Computed values

- Mo₇Ti (space group No. 166): DFT-r2SCAN Ti 3d PDOS per atom integrated over occupied states 2.8, occupied Ti 3d band center relative to the Fermi level -1.74 eV, Mo 4d PDOS per atom integrated over occupied states 5.2, occupied Mo 4d band center relative to the Fermi level -2.65 eV
- C₄U₃Zr (space group No. 13): DFT-r2SCAN unscreened plasma frequency 2.24 eV, r.m.s. Fermi speed 2.04 ×10⁵ m/s, bulk resistivity × electron mean free path 22.4 ×10⁻¹⁶ Ω m², smallest principal plasma frequency 1.86 eV, maximum plasma frequency 2.49 eV, ρλ product along the best axis 18.3 ×10⁻¹⁶ Ω m²